Calculated properties

When the (11-20) face of ordered Mg0.5Zn0.5O (space group R3m) (slab thickness = 9.8 Å) is calculated with PBE0@PBE, the electron affinity (EA) is 3.12 eV. When a sheet of PtSSe (space group C2/m) (2 layers) is calculated with DFT (LDA), the electron affinity (EA) is 5.02 eV. When a (110) film of PbS (about 8 Å thick, with Ge for the outermost Pb) is calculated with DFT (LDA), the electron affinity (EA) is 4.77 eV. We ran PBE+D4 on a (100) film of Al3N2As (about 10 Å thick (on the ordered crystal's own axes), with P for the outermost As) and found that its electron affinity (EA) is 3.97 eV. We ran DFT-PBEsol on the (010) face of Ge1 N2 O1 Si1 (space group Cm) (slab thickness = 8.9 Å) and found that its electron affinity (EA) is 4.62 eV. When a 2D sheet of ordered W0.5Mo0.5Te2 (space group C2/m) (number of layers: 2) is calculated with rev-vdW-DF2, the electron affinity (EA) is 3.97 eV. When the (100) face of Ge1 Sc2 Te4 (space group I-4m2) (slab thickness = 8.9 Å) is calculated with DFT-PBEsol, the electron affinity (EA) is 4.18 eV. We ran DFT-PBEsol on the (11-20) surface of CdZnTe2 (space group P3m1) (6.6 Å film) and found that its electron affinity (EA) is 3.55 eV.